Computed values

formula; symmetry; case; theory; remark; result
SrNi2Sn2; I4/mmm; -; HSE06; -; E_f -0.40 eV atom⁻¹
ZnSn2O5; C2/c; -; HSE06; -; computed minimum direct energy gap 2.871 eV
Cu7Sn; Fm-3m; -; GFN1-xTB (tight binding); -; bulk modulus 100 GPa
Ca2Cu2ZnO2S2; I4/mmm; -; PBEsol; -; θD from elastic constants 426.0 K
Ni7Si; Fm-3m; -; SOGGA; -; E_f -0.27 eV atom⁻¹
ZrPt2S2Se4; P-3m1; -; rev-vdW-DF2; -; DOS near EF (about ±0.2 eV) 0.162 states/eV per atom
thiourea (CH4N2S); Pnma; at 1.5 gigapascals; rVV10; -; computed band gap 3.01 eV
Zr3Ir2PdGaAl2; Amm2; -; PBEsol; -; "R(589 nm) 55.85 %; refractive index n (λ = 589 nm) 3.805; extinction coefficient k at 589 nm 3.374; refractive index n (λ = 193 nm) 1.212; extinction coefficient k at 193 nm 2.199"
TiVGe; I4/mmm; -; WC; doubtful: it includes the strain energy of another functional's geometry; E_f -0.61 eV atom⁻¹
Na2ScMnO4; P2/m; -; r2SCAN; -; total magnetic moment per atom 0.50 μ_B/atom
WVS4; R3m; -; TASK; -; "DOS near EF (about ±0.2 eV) 0.153 states/eV per atom; spin polarisation near the Fermi level -50.51 %; maximum site-projected spin moment 1.181 Bohr magnetons"
Ti4CoHg; P4/mmm; -; PBEsol+SOC; doubtful: the run may have ended in a false, metastable or unconverged electronic or spin state; total magnetic moment per atom 0.00 μ_B/atom